Simulation summary

Task: estimate the HSE06 hybrid DFT result for Ti(IO3)4 (P-1).
Answer: high-frequency relative permittivity 4.17, refractive index n 2.04, refractive index anisotropy (Δn) 0.219, normal-incidence reflectivity from ε$_∞$ 0.117 and electronic polarizability 31.9 Å³ per formula unit

Task: estimate the HSE06 hybrid DFT result for ZnBeGe$_2$As$_4$ (I$\bar{4}$).
Answer: high-frequency relative permittivity 11.2, refractive index n 3.35, refractive index anisotropy (Δn) 0.032, normal-incidence reflectivity from ε$_∞$ 0.292 and electronic polarizability 31.2 Å³ per formula unit

Task: estimate the HSE06 hybrid DFT result for MnSb$_2$S$_4$ (C2/m).
Answer: high-frequency relative permittivity 7.41, refractive index n 2.72, refractive index anisotropy (Δn) 0.594, normal-incidence reflectivity from ε$_∞$ 0.214 and electronic polarizability 28.8 Å³ per formula unit

Q: What does HSE06 hybrid DFT give for AlInCaF$_6$ (P312)?
A: The high-frequency relative permittivity is 2.23, the refractive index n is 1.49, the refractive index anisotropy (Δn) is 0.009, the normal-incidence reflectivity from ε$_∞$ is 0.039 and the electronic polarizability is 10.5 Å³ per formula unit.

Task: estimate the r2SCAN and r2SCAN+rVV10 result for Ba(H2PO2)2 (Ccce).
Answer: high-frequency relative permittivity 2.68, ionic permittivity 2.48, refractive index n 1.64, refractive index anisotropy (Δn) 0.023, normal-incidence reflectivity from ε$_∞$ 0.058 and electronic polarizability 12.4 Å³ per formula unit

Q: What does r2SCAN and HSE06 give for CmCl$_3$ (P6$_3$/m)?
A: The high-frequency relative permittivity is 3.64, the ionic permittivity is 5.83, the refractive index n is 1.91, the refractive index anisotropy (Δn) is 0.090, the normal-incidence reflectivity from ε$_∞$ is 0.097 and the electronic polarizability is 11.3 Å³ per formula unit.

Task: estimate the r2SCAN meta-GGA result for Sn$_2$BaO$_3$ (C2/c).
Answer: high-frequency relative permittivity 5.40, ionic permittivity 12.8, refractive index n 2.32, refractive index anisotropy (Δn) 0.134, normal-incidence reflectivity from ε$_∞$ 0.158 and electronic polarizability 17.8 Å³ per formula unit

Task: estimate the HSE06 hybrid DFT result for GdLiCl$_4$ (I4$_1$/a).
Answer: high-frequency relative permittivity 3.18, refractive index n 1.78, refractive index anisotropy (Δn) 0.040, normal-incidence reflectivity from ε$_∞$ 0.079 and electronic polarizability 13.9 Å³ per formula unit

Task: estimate the r2SCAN and r2SCAN+rVV10 result for SnAu$_2$SrS$_4$ (I222).
Answer: high-frequency relative permittivity 6.37, ionic permittivity 6.80, refractive index n 2.52, refractive index anisotropy (Δn) 0.370, normal-incidence reflectivity from ε$_∞$ 0.187 and electronic polarizability 30.5 Å³ per formula unit

Task: estimate the HSE06 hybrid DFT result for YSiSe$_3$ (P2$_1$/c).
Answer: high-frequency relative permittivity 7.03, refractive index n 2.65, refractive index anisotropy (Δn) 0.038, normal-incidence reflectivity from ε$_∞$ 0.205 and electronic polarizability 19.5 Å³ per formula unit

Q: What does HSE06 hybrid DFT give for Ti$_3$La$_2$O$_9$ (P$\bar{1}$)?
A: The high-frequency relative permittivity is 4.35, the refractive index n is 2.09, the refractive index anisotropy (Δn) is 0.120, the normal-incidence reflectivity from ε$_∞$ is 0.124 and the electronic polarizability is 23.3 Å³ per formula unit.

Task: estimate the HSE06 hybrid DFT result for NbCsB$_2$O$_6$ (Pmn2$_1$).
Answer: high-frequency relative permittivity 3.09, refractive index n 1.76, refractive index anisotropy (Δn) 0.066, normal-incidence reflectivity from ε$_∞$ 0.076 and electronic polarizability 14.5 Å³ per formula unit